Computed values

[r2SCAN] CaGe₂P₂ (R-3m), nanosheet, 1 monolayer (remark: doubtful: it includes the strain energy of another functional's geometry): E_form = -0.42 eV atom⁻¹